| Crystal | Symmetry | Theory | E_f [eV atom⁻¹] |
|---|---|---|---|
| Al₂NiLi₂O₅ | Cm | r²SCAN | -2.58 |